We ran r²SCAN+rVV10 on a surface O atom (bonded to 3 Ru, and to Nb of the adsorbate; 0.1 Å above the adsorbate-free surface's top heavy atom) beside intact adsorbed NbCl5 on Ru(0001)-p(2×2)-O (θ = 1/4, hcp sites) (coverage 0.99 per nm²) and found that its shortest O–Ru bond is 2.03 Å, its longest O–Ru bond is 2.07 Å and its substrate–adsorbate bond distance d(O–Nb) is 2.04 Å.